ZrTeSe (space group Cm, No. 8); DFT-HSE06; D(E) averaged from about 0.4 eV below to about 0.4 eV above EF 0.229 states/eV per atom; E_mix (ref. ZrTe2 and ZrSe2, both C2/m) 30.99 meV per atom
Li2CuAs (space group P-3m1, No. 164), Cd replacing Li, substituted fraction x = 1/36; DFT-r2SCAN; D(E) averaged from about 0.4 eV below to about 0.4 eV above EF 0.068 states/eV per atom
Nb3Ru (space group Pm-3n); optB88-vdW; D(E) averaged from about 0.4 eV below to about 0.4 eV above EF 0.812 states/eV per atom
NbTi2Si3C6 (space group P3m1, No. 156); HSE12s; D(E) averaged from about 0.4 eV below to about 0.4 eV above EF 0.215 states/eV per atom
Ga4Al4N7As (space group Cm, No. 8), Hg replacing Al (site 3 of 4), 25% Hg-doped; DFT (LDA) (remark: doubtful: the k-mesh, or the interpolation on it, may be too coarse); D(E) averaged from about 0.4 eV below to about 0.4 eV above EF 0.170 states/eV per atom
B2 CoGa; MS-PBEl (remark: doubtful: a missing or small moment may come from starting with too little spin, or none); D(E) averaged from about 0.4 eV below to about 0.4 eV above EF 0.580 states/eV per atom
La2Pd3IrSn4 (space group C222, No. 21), Ni replacing Pd (4-fold site), substituted fraction x = 1/9; optB88-vdW; D(E) averaged from about 0.4 eV below to about 0.4 eV above EF 0.618 states/eV per atom
TiMo2Se6 (space group P3m1, No. 156), As replacing Se (site 6 of 6), substituted fraction x = 1/24; optB88-vdW; D(E) averaged from about 0.4 eV below to about 0.4 eV above EF 0.327 states/eV per atom